a free-standing (110) film of 6 cation layers cut from tetragonal (P42/nmc) Hf0.5Zr0.5O2 (indexed on a 3.6 × 3.6 × 5.2 Å cell, Hf and Zr in alternate planes, with 2 NH3 taken up on each face per 26 Å² cell) was studied in HSE06 on r²SCAN+rVV10 geometries (remark: not checked against measurements; the bare film is only metastable; it may have no barrier to the lower form; sensitive to the arrangement of H; only metastable), where its shift in bulk-based ionization potential from the bare-slab value (averaged over both surfaces) equals -2.66 eV.

Within HSE06 on r²SCAN+rVV10 geometries, a free-standing (010) slab of polar orthorhombic (Pca21) HfO$_2$ with 6 cation layers (P ∥ c, 2 HCl(ads) per face, 26 Å² cell) (remark: not checked against measurements; the bare film is only metastable; sensitive to the arrangement of H) is found to have a shift in bulk-based ionization potential from the bare-slab value (averaged over both surfaces) of 0.95 eV.

a free-standing (100) film of 6 cation layers cut from non-polar orthorhombic (Pbcn) ZrO2 (indexed on a 5.0 × 5.6 × 5.2 Å cell, with 1 × (O replaced by NH) on each face per 29 Å² cell) was studied in r²SCAN+rVV10 (remark: not checked against measurements; the Pbcn crystal isn't quite a minimum; the bare film is only metastable; it may have no barrier to the lower form; sensitive to the arrangement of H; only metastable), where its shift in bulk-based ionization potential from the bare-slab value (averaged over both surfaces) equals -1.18 eV.